PBEsol predicts that the (100) face of HfFe4Ge2 (P4_2/mnm) (10.4 Å film) has a magnetic moment of 0.7 μB per atom. r2SCAN+D3(BJ)-ATM predicts that a substitutional scandium impurity at the barium site (6-fold site) in Ba3P2O8 (R-3m) (8.33% Sc) has a net spin moment of the cell of 1 μB. vdW-DF gives a substitutional selenium impurity at the tellurium site (site 3 of 5) in Ge7S2Te5 (Cm) (1 in 15) (remark: doubtful: it includes the strain energy of another functional's geometry) a substitution energy of -0.3 eV. MS0 predicts that hafnium diselenide (Pca2_1) (remark: doubtful: it includes the strain energy of another functional's geometry) has a formation energy of -1.2 eV per atom.